First-principles data

| Compound | System | Theory | Remark | Result |
|---|---|---|---|---|
| zircon (ZrSiO4) | lanthanum–phosphorus complex (La_Zr–P_Si), charge -2, C1 symmetry, atom: the defect's P, with 3 O and 1 Si as neighbours | RPBE at r²SCAN's lattice | - | Einstein frequency along the stiffest axis (all other atoms fixed) 720 cm-1 |
| wurtzite GaN with 16.7% Mg and 16.7% Sn on the cation sublattice | stress-free, one quasi-random Ga32Mg8Sn8N48 cell | HSE06 | not checked against measurements | kt2 (electromechanical coupling) 3.4 % |